DFT results

When InTi₂O₅ (space group C2/m, monoclinic) is calculated with revTPSS, the magnetic moment per atom is 0.0 Bohr magnetons per atom.
When ZnGaAlO₄ (space group Imma, orthorhombic) is calculated with DFT-r2SCAN, the magnetic moment per atom is 0.0 Bohr magnetons per atom.
We ran optB86b-vdW on SrSe₂ (space group P6₃/mmc, hexagonal) and found that its magnetic moment per atom is 0.0 Bohr magnetons per atom.
We ran r²SCAN+rVV10 on Ba₃CaTe₂S₃ (space group P6₃/m, hexagonal) and found that its magnetic moment per atom is 0.0 Bohr magnetons per atom.
We ran DFT-r2SCAN on Mg2CoH6 (space group P63mc) (remark: the magnetic order is undecided) and found that its magnetic moment per atom is 0.0 Bohr magnetons per atom.
When CaNiAl₄Ge₂ (space group R3̄m, rhombohedral) is calculated with DFT-r2SCAN, the magnetic moment per atom is 0.0 Bohr magnetons per atom.
We ran DFT-r2SCAN on ReFe₃Si₄ (space group Im3̄m, cubic) and found that its magnetic moment per atom is 0.0 Bohr magnetons per atom.
When Ca₅In₂P₆ (space group Pbam, orthorhombic) is calculated with DFT-r2SCAN, the magnetic moment per atom is 0.0 Bohr magnetons per atom.